Simulation summary

Compound; Symmetry; Case; Functional; Remark; Result
NbIr₂Cu; P4/mmm, No. 123; -; PBEsol+DMFT; -; "largest local d moment surviving at long times in the paramagnet 0.029 μ_B; max. d-shell μ_inst 1.686 μ_B; effective mass enhancement 1.037"
Pb₂CuAuO₄; P4/mmm, No. 123; on the lattice of Ba2CuAuO4; PBEsol+DMFT; doubtful: the run may have ended in a false, metastable or unconverged electronic or spin state; "largest local d moment surviving at long times in the paramagnet 0.021 μ_B; max. d-shell μ_inst 0.402 μ_B; effective mass enhancement 1.002"
Na₂RuCl₆; R3̄, No. 148; -; PBEsol+DMFT; -; "largest local d moment surviving at long times in the paramagnet 1.792 μ_B; max. d-shell μ_inst 2.166 μ_B"
MgZn5Y4Mn2; I4mm; -; PBEsol+DMFT; -; "largest local d moment surviving at long times in the paramagnet 3.374 μ_B; max. d-shell μ_inst 3.517 μ_B"